Simulation summary

AuLaSnZn₂ (I4mm, no. 107); DFT (r2SCAN); crystal density 8.797 g/cm^3; mean NN distance 2.768 angstrom; lattice parameter a 4.434 angstrom; c 11.24 angstrom; mean bond length between the La site and its 16 nearest neighbours 3.497 angstrom
SSeSn₂Te₂ (P3m1, no. 156); LDA (VWN); mean density of states in a window of roughly ±0.2 eV centred on EF 0.327 states/eV per atom